According to transition-state theory on r²SCAN+rVV10, the reaction C4H12NSi* → CH3* + C3H9NSi* at a full inhibitor layer of bis(dimethylamino)dimethylsilane (bound by SiMe2(NMe2)2 → SiC4H12N* + C2H6N*; 1.1 per nm²) on bare TiN(100) (1.78 nm² cell) (remark: this method missed its lab check on layers' densities and losses; faster ways of decomposing weren't searched; the product can fall back, so it assumes a further step that takes 1 s; the products may lie far above their lowest places; with estimated vibrations) has a log10 of net reaction events per site per second at 150 °C, disregarding competing reactions of -16.8, a log10 of net reaction events per site per second at 250 °C, disregarding competing reactions of -13.7, a log10 of net reaction events per site per second at 350 °C, disregarding competing reactions of -11.6 and a log10 of net reaction events per site per second at 450 °C, disregarding competing reactions of -10.1.
According to transition-state theory on r²SCAN+rVV10, the reaction O-H* + MoO2(acac)2 → O-MoO2(acac)* + Hacac (MoO2(acac)2 = bis(acetylacetonato)dioxomolybdenum) at a full inhibitor layer of (dimethylamino)trimethylsilane (bound by SiMe3(NMe2) + H* → SiC3H9* + C2H7N; 2.7 per nm²), less one molecule per cell, on OH-terminated amorphous Al₂O₃ (7.2 OH nm⁻²) (1.11 nm² cell, gas at 10 Pa) (remark: not checked against measurements; crowded by its periodic images; one patch of a glass that a learned potential made; the slab has a lower form; with estimated vibrations) has a log10 of net reaction events per site per second at 150 °C, disregarding competing reactions of 1.3, a log10 of net reaction events per site per second at 250 °C, disregarding competing reactions of 1.5 and a log10 of net reaction events per site per second at 350 °C, disregarding competing reactions of 0.7.
At the transition-state theory on rev-vdW-DF2//r²SCAN+rVV10 level, the reaction [C6H5O3P]H* + Ru(EtCp)2 → [C6H5O3P]Ru(EtCp)* + EtCpH (Ru(EtCp)2 = bis(ethylcyclopentadienyl)ruthenium) at a full inhibitor layer of phenylphosphonic acid (bound by PhPO3H2 → PC6H6O3* + ½ H2; 1.9 per nm²) on Ru(0001) (clean surface) (1.57 nm² cell, gas at 10 Pa) (remark: not checked against measurements; from a constrained structure, not a true saddle; the product can fall back, so it assumes a further step that takes 1 s; with estimated vibrations) shows a log10 of net reaction events per site per second at 150 °C, disregarding competing reactions of -7.4, a log10 of net reaction events per site per second at 250 °C, disregarding competing reactions of -8.7 and a log10 of net reaction events per site per second at 350 °C, disregarding competing reactions of -7.2.
According to transition-state theory on optB88-vdW//r²SCAN+rVV10, the reaction Hf(NMe2)4 → Hf(NMe2)3* + NMe2* (Hf(NMe2)4 = tetrakis(dimethylamido)hafnium) at a full inhibitor layer of phenol (bound by phenol → C6H5O* + ½ H2; 2.7 per nm²) on bare W(110) (1.48 nm² cell, gas at 10 Pa) (remark: not checked against measurements; the product can fall back, so it assumes a further step that takes 1 s; with estimated vibrations) has a log10 of net reaction events per site per second at 150 °C, disregarding competing reactions of -13.0, a log10 of net reaction events per site per second at 250 °C, disregarding competing reactions of -14.3 and a log10 of net reaction events per site per second at 350 °C, disregarding competing reactions of -15.1.